| Crystal | Symmetry | Functional | Remark | La3AlN–Y3AlN mixing energy (Pm-3m endmembers as reference) [meV/atom] |
|---|---|---|---|---|
| AlYLa2N | P4/mmm, tetragonal | DFT-r2SCAN | doubtful: the cell and its end members may not have kept one structure | 37.75 |